{"compound": "the gas-phase oxidative addition Ru(C2H5)Cp(CO) + PH3 → RuH(C2H5)(PH2)Cp(CO)", "method": "ωB97X-D3(BJ)", "Ru partial charge in the first reactant (Hirshfeld scheme) [e]": 0.29, "bond distance d(P–H) (reactant 2, reacting bond) [Å]": 1.42, "P–H Mayer bond order in the second reactant (reacting bond)": 0.98, "Hirshfeld charge on P in the second reactant [e]": 0.02}
{"compound": "4H-SiC", "space_group": "P63mc", "system": "Cu on Si's site, 4H polytype, hexagonal (h) Si site, charge -2, 1 unpaired electron, no free-carrier scattering, 1e20 defects/cm³, 300 K, relaxation-time approximation", "method": "r2SCAN + T-matrix and Boltzmann transport", "remark": "this method missed its lab check on dopants that give free carriers; the defect's scattering is probably a little low; leaves out scattering by the defect's spin or reorientation; rough, as its electronic state depends on the k-points; sensitive to a small gap between the defect's levels", "ν at 50% cumulative κL [THz]": 2.4, "phonon mean free path at 50% cumulative thermal conductivity [nm]": 1600}
{"compound": "pre-reactive complex in the gas-phase insertion reaction of TiF₄ with SiHCl to give Ti(SiHClF)F₃", "system": "singlet", "method": "ωB97X-D3(BJ)", "r_Ti–F (bond cleaved in the reaction) [Å]": 2.08, "Mayer bond order of the Ti–F bond broken in the reaction": 0.33, "titanium–silicon distance for the bond that the reaction forms [Å]": 3.20, "MBO(Ti–Si) for the bond formed during the reaction": 0.03, "silicon–fluorine distance for the bond that the reaction forms [Å]": 1.77, "MBO(Si–F) for the bond formed during the reaction": 0.65}
{"compound": "fluorinated α-Al2O3(0001), with 15.3 F per nm²", "system": "ligand transfer F* + TiCl4 → Cl* + TiFCl3, which hands Cl to a top Al atom (originally bonded to 3 O and 3 F; already with 1 Cl in place of as many F), 1.37 nm² cell", "method": "rev-vdW-DF2//r2SCAN+rVV10", "remark": "r2SCAN+rVV10 missed its lab check on barriers; a higher saddle may lie on the way; a surface atom is also pulled from its site", "activation energy Ea, referenced to the adsorbed state [eV]": 1.83, "ETS − E_separated reactants [eV]": 1.52, "reverse barrier from the adsorbed products [eV]": 0.10}
{"compound": "interstitial H in amorphous In-Ga-O with an In/Ga atomic ratio of 1/1", "system": "180-atom sample no. 8", "method": "HSE06 + transition-state theory with r2SCAN prefactors", "remark": "a learned potential made the glass; the activation energy is too high, to judge by measurements", "log10 D (cm²/s) at 100 °C, q = +1": -20.9}
{"compound": "the reaction BH3* → BH2* + H* on Ir(111) precovered with 2.5 Me-amd per nm²", "system": "1.61 nm² cell, Me-amd: N,N'-dimethylacetamidinate", "method": "r2SCAN+rVV10//rev-vdW-DF2", "remark": "not checked against measurements", "reaction energy with each species adsorbed separately [eV]": -0.04}
{"compound": "wurtzite AlN co-doped with Ga (4.17% of cation sites) and Lu (4.17% of cation sites)", "system": "stress-free, one quasi-random Al44Ga2Lu2N48 cell, uniform polarization reversal through the layered hexagonal structure", "method": "LDA", "remark": "the same calculation in r2SCAN+rVV10 missed its lab check; real films switch at far lower fields", "homogeneous-switching coercive field from the path's steepest slope, forward [MV/cm]": 27.5, "Ec (intrinsic, max. path slope, backward) [MV/cm]": 27.4}
{"compound": "amorphous HfO₂ surface with 6.7 nm⁻² OH, modified by OH→Cl replacement at 0.8 nm⁻²", "system": "recoil ejection of HfCl from the surface, kick along the outward normal to the group HfCl as a whole, which has 6 Hf-O bonds to the surface and whose Hf lies 2.19 Å below the highest atom, 1.19 nm² cell at 0 K, one trajectory after a recoil of 14.72 eV, the departing fragment being the kicked atoms with any ligands that hung on them, less any that have broken away", "method": "r2SCAN molecular dynamics", "remark": "may be off, as the trajectory didn't conserve energy well; a learned potential made the glass", "drag-back force on the escaping fragment at 148.58 fs [eV/Å]": 2.42, "drag-back force on the escaping fragment at 185.18 fs [eV/Å]": -2.86, "drag-back force on the escaping fragment at 217.18 fs [eV/Å]": 1.71, "drag-back force on the escaping fragment at 251.39 fs [eV/Å]": -1.10, "drag-back force on the escaping fragment at 287.3 fs [eV/Å]": 2.47}
{"compound": "reaction Ru(cymene)(tmm)* → Ru(cyclo[C(C(CH3)2)CHCHC(CH3)CHCH])(tmm)* + H* on Ru(0001) precovered with 7.5 O per nm²", "system": "1.59 nm² cell, cymene: p-cymene, tmm: trimethylenemethane", "method": "RPBE//rev-vdW-DF2", "remark": "the barrier may be too high, as the path starts above the reactants' lowest state", "ETS(covered) − ETS(clean), both relative to the gas phase [eV]": 1.42}
{"compound": "initially clean Al(111) with 21.8 O atoms added per nm²", "system": "recoil ejection of O from the surface, kick along the outward normal to the O atom, which has 3 O-Al bonds to the surface and is outermost, 0.83 nm² cell at 0 K", "method": "r2SCAN molecular dynamics", "remark": "not checked against measurements", "estimated asymptotic outward kinetic energy of O for an initial recoil energy of 12.09 eV [eV]": 0.27, "estimated asymptotic outward kinetic energy of O for an initial recoil energy of 13.69 eV [eV]": 2.39}
{"compound": "interstitial F at the coincidence interface of B20 CoSi(001) with TiN(001)", "system": "most stable interstitial site, one solute atom per 0.77 nm², matched at 4:9 surface cells, rotated by 0°, TiN strained by -2.4% and -2.4%", "method": "r²SCAN", "remark": "not checked against measurements; an idealized interface, with no sites tried inside the TiN; r2SCAN probably overstates its magnetism; may not be fully relaxed; the host has moments that may be an artifact; the interface was relaxed in a higher electronic state", "segregation energy referenced to an interstitial site in bulk CoSi (negative values favor segregation) [eV]": -4.61}
{"compound": "Cl/Co(0001) with 19.0 Cl atoms nm⁻² adsorbed on the originally clean surface", "system": "removal of one surface atom as CoCl2(g), 0.63 nm² cell", "method": "r2SCAN+rVV10", "remark": "not checked against measurements; a lower structure may exist; a rebuilt layer, which a real surface needn't reach; an upper bound; may include the layer's own relaxation", "energy of removal at the most favourable site found, using surface ligands where any are needed [eV]": 2.12}